Ca2AgGa7 (P4mm) was studied in r2SCAN, where its 4d-projected electron count per Ag site in the occupied bands equals 9.7, its mean energy of the filled silver 4d states measured from the Fermi level equals -5.58 eV, its 4s-projected electron count per Ga site in the occupied bands equals 1.1, its mean energy of the filled gallium 4s states measured from the Fermi level equals -6.60 eV, its 4p-projected electron count per Ga site in the occupied bands equals 2.3 and its mean energy of the filled gallium 4p states measured from the Fermi level equals -3.51 eV.